Computed values

Compound  Space group  Theory  Computed band gap [eV]
orthorhombic intermetallic Y<sub>3</sub>Mg<sub>3</sub>Co<sub>4</sub>  Amm2, orthorhombic  r²SCAN  0.0
tetragonal AlLiS<sub>4</sub>Si  I-4, tetragonal  GW (G0W0 from r²SCAN)  5.1
orthorhombic cesium gold oxide Cs<sub>2</sub>AuO  Pnnm, orthorhombic  HSE06  2.6
tetragonal ordered AlAs<sub>0.5</sub>P<sub>0.5</sub>  I-42d, tetragonal  HSE06  2.1
vacancy-ordered double perovskite Cl<sub>6</sub>PtRb<sub>2</sub>  -  PBE  1.9
rhombohedral strontium nickel iridium oxide Sr<sub>2</sub>NiIrO<sub>6</sub>  R-3, rhombohedral  r²SCAN  0.8
NiTi4N3  P63/mmc  PBE  0.0
trigonal BeCl<sub>4</sub>Hg<sub>3</sub>Te<sub>2</sub>  P3m1, trigonal  HSE06  3.9